Q: What does DFT-PBEsol give for a (0 0 1) slab of CoCu3Sn6 (space group P21/c, monoclinic) (thickness t = 4.6 Å)?
A: The electronic density of states near the Fermi level (within about 0.2 eV) is 0.650 states/eV per atom.